Computed values

Formula & Space group & Method & E_f [eV per atom] \\
\hline
NaBaBi & F-43m & vdW-DF-C09 & -0.74 \\
Y3Zn2In & P4/mmm & r2SCAN+SOC & -0.49 \\
Hf6CdAg5 & Cmm2 & GGA-PBEsol & -0.13 \\
CdPb5Se3Te3 & P3m1 & GGA-PBEsol & -0.31 \\
CaAg3Ge & P4mm & r2SCAN+D3(BJ)-ATM & -0.18 \\
LaIrSn3 & I4mm & N12 & -0.67 \\
Ti5MoSi2 & P-4m2 & r²SCAN & -0.48 \\
YPdAl2 & Cmcm & SevenNet-l3i5 (machine-learned potential) & -0.82 \\